Simulation summary

Within PET-OMat-S (machine-learned potential), a Cd atom occupying a Hg lattice site (next to 3 Sb) in K2Hg2BiSb in P-6m2 (1 of 8 replaced) is found to have a ΔE_sub of -0.08 eV.
Within DFT-PBEsol, As substituting for N in In2NSb in P-4m2 (1 in 8) is found to have a ΔE_sub of -1.11 eV.
Ca substituting for K in K2TaNbO6 in Fm-3m (1 in 6) was studied in MACE-MPA-0 (machine-learned potential), where its ΔE_sub equals -2.12 eV.
A Ga atom occupying a Sn lattice site in inverse spinel Mg2SnO4 in Imma (1 of 4 replaced) was studied in DFT-PBE, where its ΔE_sub equals 1.60 eV.
Within DFT (LDA), a Bi atom occupying a Si lattice site (6-fold site) in γ-Si3N4 in Fd-3m (1 of 12 replaced) (remark: doubtful: it includes the strain energy of another functional's geometry) is found to have a ΔE_sub of 10.42 eV.
Within r²SCAN+rVV10, a Te atom occupying a Se lattice site in HfSSe in P-6m2 (1 of 8 replaced) (remark: doubtful: it includes the strain energy of another functional's geometry) is found to have a ΔE_sub of 0.93 eV.
Pb substituting for Bi (site 1 of 3) in a sheet of Bi3SbTe6 (1 in 6) was studied in DFT-PBE, where its ΔE_sub equals 0.36 eV.
O substituting for N (next to 4 In and 2 Y) in YIn3N4 in Pm-3m (1 in 16) was studied in DFT-PBE, where its ΔE_sub equals -3.31 eV.